Computed values

r²SCAN+rVV10 run on antipolar orthorhombic (Pbca) Hf0.5Zr0.5O2 with Mg on 6.25% of the cation sites and compensating vacancies on 3.12% of the O sites, clamped to the polar phase's (111) plane at +2% biaxial strain, in its own lowest orientation, one quasi-random Hf15Zr15Mg2O62 cell finished: effective coordination number of magnesium = 5.0, average bond length of Mg = 2.096 angstrom, effective coordination number of hafnium = 6.6, average bond length of Hf = 2.135 angstrom, effective coordination number of zirconium = 6.6, average bond length of Zr = 2.154 angstrom
r2SCAN meta-GGA run on non-crystalline Ga-Zn oxide of metal composition Ga:Zn = 1:2, O atom (bonded to 1 Ga and 3 Zn; 2.73 Å from the defect) at interstitial H (charge +1; as a hydroxyl; nearest metals Ga at 2.4 Å, Zn at 2.5 Å, Zn at 2.6 Å, Zn at 2.8 Å and Ga at 2.9 Å) (remark: not checked against measurements; a learned potential made the glass; includes a lasting rearrangement of the glass; without the cell's charged background, about 0.2 eV higher per unit of positive charge; with the core hole its sign may differ) finished: initial-state chemical shift of the O 1s binding energy from its mean in the defect-free film = 0.11 eV, change in the atom's initial-state O 1s binding energy on introducing the defect = -0.08 eV
r²SCAN molecular dynamics run on initially bare Al(100), then modified (added Cl: 18.9 per nm²), recoil ejection of AlCl2 from the surface, kick along the outward normal to the group AlCl2 as a whole, which has 2 Al-Cl bonds to the surface and whose Al lies 1.30 Å below the highest atom, 1.27 nm² cell at 0 K, one trajectory after a recoil of 2.353 eV (remark: may be off, as the trajectory didn't conserve energy well) finished: ΔE_pot(t = 27.34 fs) = 0.49 eV, ΔE_pot(t = 58.51 fs) = 0.90 eV, ΔE_pot(t = 105.25 fs) = 1.32 eV, ΔE_pot(t = 362.38 fs) = 1.48 eV, ΔE_pot(t = 557.17 fs) = 1.06 eV, ΔE_pot(t = 716.89 fs) = 0.67 eV
ωB97M-V//ωB97X-D3(BJ) run on gaseous Ti(NMe2)2(O2CH), name: bis(dimethylamido)(formato)titanium (remark: not checked against measurements; a ground state's spin is unsure) finished: adiabatic electron affinity (AEA) = 0.20 eV
HSE06 on r²SCAN+rVV10 geometries run on t-HfO2 (P42/nmc), epitaxially strained to the (101) plane of the polar phase at +3% biaxial strain, in its own lowest-energy orientation (remark: not checked against measurements; the tetragonal cell is distorted, and is tetragonal only on average) finished: calculated E_g = 6.50 eV
HSE06 hybrid DFT run on wurtzite GaN (space group P6_3mc, hexagonal), beryllium substituting for gallium paired with manganese substituting for gallium, charge +1, spin 1, about Cs symmetry, nucleus: Mn with 4 N at 1.72 to 1.84 Å, part of the defect and with the most spin finished: ∫(ρ↑ − ρ↓) dV over the atom's Voronoi cell = 2.204 electrons, local s-channel spin population (PAW-sphere projection) = 0.015 electrons, PAW-sphere p spin population of the atom = -0.005 electrons, N_d↑ − N_d↓ in the atom's PAW sphere = 2.163 electrons
r2SCAN meta-GGA run on non-crystalline Ga-Zn oxide of metal composition Ga:Zn = 1:5, Zn atom (with a share of the trapped electrons; neighbours O at 1.95 and 2.13 Å; H at 1.64 Å; nearest metal Zn at 2.40 Å; 1.6 Å from the defect) at an O vacancy holding one H (charge -1; as H on metal; the missing O was bonded to 1 Ga and 3 Zn; nearest metals Zn at 1.6 Å, Zn at 2.2 Å, Zn at 2.2 Å, Ga at 2.3 Å and Zn at 3.3 Å) (remark: a learned potential made the glass; it may ionize in a larger cell; metals trap two of the electrons, and in HSE06 such forms are almost never as stable as charge +1) finished: s-electron gain inside the atomic sphere vs. the same atom with no defect = 0.10
DD-RSH-CAM run on ZrO2 (space group Pca21), Rh on Zr's site (remark: less sure for a partly filled d or f shell; a charge may not be stable) finished: transition level ε(3-/4-) measured from the VBM = 5.42 eV, transition level ε(3-/4-) measured down from the CBM = 1.06 eV
BEEF-vdW on rescaled rev-vdW-DF2 geometries run on bulkward diffusion of H at C54-phase TiSi2(131) (Si/Ti termination), Miller indices for a < b < c, hydrogen at 1.4 atoms/nm², surface-to-subsurface, from the lowest-energy surface site to the lowest-energy site 0–2.15 Å deep (remark: not checked against measurements) finished: overall energy barrier without zero-point correction = 0.96 eV
r²SCAN on HSE06 geometries run on β-Si3N4, carbon substituting for silicon paired with titanium substituting for silicon, charge -1, spin 1/2, about Cs symmetry, nucleus: Si with 4 N at 1.68 to 1.76 Å, 3.01 Å from the atom with the most spin, mean of 2 alike (remark: the isotropic part lacks core polarization) finished: A_iso(²⁹Si) = -11.4 MHz, axial component b of the ²⁹Si hyperfine tensor (A∥ = a + 2b) = 0.49 MHz
RPBE on r²SCAN+rVV10 geometries run on a shorted capacitor of polar (Pca21) ZrO2 (001) between Ti-ended TiN(111) electrodes, 8 cation planes thick, rock-salt TiN strained to fit the film, abrupt single-domain model, polarization counted from cubic fluorite, with 1/2 O added for each outermost cation at its top interface, polarized toward the top interface (remark: not checked against measurements; includes any change in the interface's reconstruction) finished: uncorrected oxygen incorporation energy at the stoichiometric interface with respect to O2 at 0 K = -4.88 eV per O added
HSE06 hybrid DFT run on 4H-SiC (space group P63mc), S on Si's site, 4H polytype, charge -1, spin 1/2, on the quasi-cubic site of Si, about Cs symmetry finished: summed spin population Σρ(C) = 0.66 electrons, summed spin population Σρ(S) = 0.14 electrons, summed spin population Σρ(Si) = 0.20 electrons
r2SCAN meta-GGA run on a-InGaZnO (In:Ga:Zn = 1:2:1), O atom (bonded to 2 Ga and 1 Zn; to 2 Ga and 2 Zn without the defect; 3.15 Å from the defect) at an O vacancy (charge +2; the missing O was bonded to 2 Ga and 1 Zn; nearest metals Ga at 2.5 Å, Zn at 2.7 Å, Ga at 2.7 Å, Ga at 2.9 Å and Ga at 3.1 Å) (remark: such values missed their lab check; a learned potential made the glass) finished: ¹⁷O C_Q = 4.62 MHz, EFG asymmetry parameter η = 0.50
DD-PBE0 on HSE06 geometries run on zircon-type HfSiO4, titanium substituting for hafnium paired with a silicon-site vacancy, charge -1, spin 1/2, about C2v symmetry, nucleus: Hf with 8 O at 2.12 to 2.18 Å, 2.14 Å from the atom with the most spin finished: ∫(ρ↑ − ρ↓) dV over the atom's Voronoi cell = -0.014 electrons
r2SCAN meta-GGA run on WSi2 (space group I4/mmm), Hf on Si's site (remark: not checked against measurements; may not be converged with the cell's size) finished: dissolution energy of Hf with elemental bulk Hf and Si as reference states = 1.98 eV
r²SCAN+rVV10 run on Si(100)-(2×1), with one Cl on each dimer atom, etch step (*Si)2(*SiCl)SiCl + Br(g) → Si-Br-Si, with the radical bridging the two atoms whose bond has parted (Br• breaking the Si-Si dimer bond), 1.18 nm² cell (remark: this method missed its lab check on barriers; a barrierless path may exist; other bonds change too; semilocal DFT tends to lower or remove radicals' barriers; the path was followed in a higher electronic state; the saddle covers only part of the step) finished: activation energy from the adsorbed state = 0.14 eV